Simulation summary

## RuLaSi$_{2}$ (space group P2$_{1}$/m), relaxed using the r2SCAN functional, b the shortest axis and c the longest
r2SCAN+SOC + Boltzmann transport with a constant mean free path results
remark: the same calculation in r2SCAN missed its lab check
effective carrier density derived from the magnitude of the averaged Hall coefficient at 295 K: 2.99 ×10²² cm⁻³
ratio of Hall mobility to mean free path (in nm) at 295 K: 0.995 cm2/V·s

## Ta(110) with one Ta atom 4.6 Å below the surface replaced by Sb
rev-vdW-DF2 results
h_Sb above the clean-surface top atomic plane: -4.57 Å
distance of Sb from the ideal lattice position: 0.01 Å
nearest-neighbor Sb–Ta distance: 2.93 Å
AIM atomic charge q_Sb: -0.81 e
greatest distance moved by a host atom: 0.11 Å

## non-crystalline InGaZnO$_{4}$, O atom (bonded to 1 In, 2 Ga and 1 Zn; 3.48 Å from the defect) at interstitial H (charge +1; as a hydroxyl; nearest metals Zn at 2.5 Å, In at 2.6 Å, Ga at 3.0 Å, In at 3.0 Å and In at 3.2 Å)
r²SCAN results
remark: not checked against measurements; a learned potential made the glass; includes a lasting rearrangement of the glass; without the cell's charged background, about 0.2 eV higher per unit of positive charge; with the core hole its sign may differ
initial-state O 1s binding energy relative to the average for oxygen in the defect-free film: 0.49 eV
initial-state chemical shift of the O 1s XPS binding energy from the same atom's defect-free value: 0.09 eV

## Si substituting for Ru at the Σ5 (210)[001] symmetric tilt grain boundary in CsCl-type RuAl, one solute atom per 1.19 nm²
GGA-PBEsol results
remark: not checked against measurements
free-surface minus interface segregation energy per solute atom (Rice-Wang, negative = embrittling), with the most stable site on either fracture surface: -0.89 eV